First-principles data

- bixbyite In2O3 (Ia-3), Ga on In's site, charge +1, spin 1/2, on the In site with 6 O at a mean 2.18 Å, about C1 symmetry, nucleus: In with 6 O at 2.12 to 2.23 Å, 2.23 Å from the atom with the most spin: DFT-HSE06 (remark: the isotropic part lacks core polarization) principal ¹¹⁵In hyperfine value (smallest in size) -165 MHz, principal ¹¹⁵In hyperfine value (middle in size) -168 MHz, principal ¹¹⁵In hyperfine value (largest in size) -180 MHz